First-principles data

At the DFT-r2SCAN level, K$_4$H$_2$ClBr (space group P2/m) (at a pressure of 2 GPa) shows a largest K–ligand distance in the first coordination shell of 3.119 angstrom and a ΔV/V$_0$ of -10.33 %.